Simulation summary

crystal  symmetry  system  theory  remark  result
4H-CSi  P6<sub>3</sub>mc, #186  Al-Mg pair (Al<sub>Si</sub>–Mg<sub>Si</sub>), 4H polytype, charge -1, spin 1, on the hexagonal site of Si and the quasi-cubic site of Si, about Cs symmetry, nucleus: Al with 4 C at 1.96 to 1.99 Å, part of the defect, 1.96 Å from the atom with the most spin  r2SCAN on HSE06 geometries  the isotropic part lacks core polarization  ²⁷Al isotropic hyperfine coupling constant -12.8 MHz; axial part b of the aluminum-27 hyperfine interaction (A∥ = A<sub>iso</sub> + 2b) 1.50 MHz
4H-SiC(11-20) surface covered with nitrided SiO<sub>2</sub>  -  O atom (bonded to 2 Si at 1.60 to 1.62 Å with an angle of 123°; 5.4 Å from the defect's centre; 3.3 Å into the amorphous SiO2 from the other interface) at interstitial H (charge -1; 3.5 Å into the amorphous SiO2 from the interface) in a stack  PBEsol ΔSCF on HSE06 geometries  atoms' shifts narrowly missed their lab check; one small model of the interface  change in the same atom's O 1s binding energy on introducing the defect -0.49 eV; O 1s core-level shift in the initial-state approximation, with respect to the same atom in the absence of the defect -0.49 eV; final-state (screening) contribution to the O 1s binding energy shift relative to the same atom in the defect-free structure 0.00 eV